Computed values

* GeSeS (space group P4_2mc), carriers: holes: HSE06 with spin-orbit coupling where it matters, averaged at 300 K, over all directions average hole effective mass (HSE06) 0.78 m0
* CaCuO2 (space group P4/mmm): HSE06 with spin-orbit coupling where it matters, averaged at 300 K (remark: without spin-orbit coupling) average hole effective mass (HSE06) 0.63 m0
* GeSi2As3 (space group P6_3/mcm): HSE06 with spin-orbit coupling where it matters, averaged at 300 K, over all directions average hole effective mass (HSE06) 0.26 m0
* BaIn2Se2 (space group R-3m), carriers: both: HSE06 with spin-orbit coupling where it matters, averaged at 300 K, over all directions average hole effective mass (HSE06) 0.36 m0
* Al2GeSe (space group P-4m2): HSE06 with spin-orbit coupling where it matters, averaged at 300 K, over all directions average hole effective mass (HSE06) 0.44 m0
* InS (space group Pnnm): HSE06 with spin-orbit coupling where it matters, averaged at 300 K, over all directions average hole effective mass (HSE06) 0.58 m0
* Be3H2F4 (space group C2): HSE06 with spin-orbit coupling where it matters, averaged at 300 K, over all directions average hole effective mass (HSE06) 2.32 m0
* Ag2MgTe2 (space group P-3m1): HSE06 with spin-orbit coupling where it matters, averaged at 300 K, over all directions average hole effective mass (HSE06) 0.75 m0
* Lu2Sn2O7 (space group Fd-3m), carriers: holes: HSE06 with spin-orbit coupling where it matters, averaged at 300 K average hole effective mass (HSE06) 2.10 m0
* NaCa2Y2AsS4 (space group C2/m), carriers: holes: HSE06 with spin-orbit coupling where it matters, averaged at 300 K, over all directions average hole effective mass (HSE06) 0.45 m0
* Ag3HgPO4 (space group C2), carriers: holes: HSE06 with spin-orbit coupling where it matters, averaged at 300 K, over all directions average hole effective mass (HSE06) 0.22 m0
* GeS2 (space group P42/nmc), carriers: holes: HSE06 with spin-orbit coupling where it matters, averaged at 300 K, over all directions average hole effective mass (HSE06) 1.55 m0
* Be2Si2C3 (space group I-4m2): HSE06 with spin-orbit coupling where it matters, averaged at 300 K, over all directions average hole effective mass (HSE06) 0.52 m0
* MgZn2P2 (space group P-3m1): HSE06 with spin-orbit coupling where it matters, averaged at 300 K average hole effective mass (HSE06) 0.81 m0
* CsSmCdTe3 (space group Cmcm): HSE06 with spin-orbit coupling where it matters, averaged at 300 K, over all directions (remark: without spin-orbit coupling) average hole effective mass (HSE06) 0.49 m0
* PaNb3O10 (space group P6/mmm): HSE06 with spin-orbit coupling where it matters, averaged at 300 K, over all directions average hole effective mass (HSE06) 2.31 m0
* HgZn2SbI3 (space group Pmm2), carriers: both: HSE06 with spin-orbit coupling where it matters, averaged at 300 K average hole effective mass (HSE06) 0.40 m0
* GeSiAs2 (space group R3m): HSE06 with spin-orbit coupling where it matters, averaged at 300 K, over all directions average hole effective mass (HSE06) 0.26 m0
* MgSn2WO6 (space group R3): HSE06 with spin-orbit coupling where it matters, averaged at 300 K, over all directions average hole effective mass (HSE06) 0.49 m0
* ZnAl2SnN4 (space group P-42m): HSE06 with spin-orbit coupling where it matters, averaged at 300 K, over all directions average hole effective mass (HSE06) 1.07 m0
* RuSiSe (space group Pmn2_1): HSE06 with spin-orbit coupling where it matters, averaged at 300 K, over all directions average hole effective mass (HSE06) 0.45 m0
* HgZnBe2Te4 (space group Pc): HSE06 with spin-orbit coupling where it matters, averaged at 300 K, over all directions average hole effective mass (HSE06) 0.41 m0
* Cd5Te4S (space group R3m), carriers: both: HSE06 with spin-orbit coupling where it matters, averaged at 300 K, over all directions average hole effective mass (HSE06) 0.36 m0
* In2MoN4 (space group Fd-3m): HSE06 with spin-orbit coupling where it matters, averaged at 300 K, over all directions average hole effective mass (HSE06) 0.69 m0
* Ba4Sr4PbFe4Hf2O16Br6 (space group P-4m2), carriers: holes: HSE06 with spin-orbit coupling where it matters, averaged at 300 K, over all directions (remark: without spin-orbit coupling) average hole effective mass (HSE06) 0.36 m0
* orthorhombic Sb2Se3: HSE06 with spin-orbit coupling where it matters, averaged at 300 K, over all directions average hole effective mass (HSE06) 0.93 m0